First-principles data

Calculations on a phosphorus-for-aluminum substitution (PAl) in C54 RuAl₂ (sublattice concentration 1/32) with DFT-r2SCAN yield a unit-cell parameter a of 4.698 Å, a lattice parameter b of 7.980 Å, a c-axis lattice parameter of 8.784 Å, a mean dopant–neighbour distance over the 10 closest atoms of 2.607 Å and a volumetric strain based on volume per atom of -0.174 %.
Calculations on Zr3TaC2N2 (R-3m) with SG4 (remark: doubtful: it includes the strain energy of another functional's geometry) yield an enthalpy of formation of -1.38 eV/atom.